Calculated properties

Task: estimate the PBEsol result for hexagonal LiO (space group P63/mmc) (under biaxial strain of -4.5% in the (10-10) plane).
Answer: effective mass of electrons 1.00 m_0

Q: What does r2SCAN give for YFeIrSi2 (space group I-4m2)?
A: The average volume per atom is 15.7 Å3/atom.

Q: What does MACE-MPA-0 (machine-learned potential) give for Sc4HfCd5 (space group P4/mmm) (remark: without LO-TO splitting)?
A: The top zone-centre optical mode is 173 cm-1.

Q: What does HSE06 give for Pd2Ge3 (space group P63/mmc)?
A: The bulk modulus B0 is 116 GPa.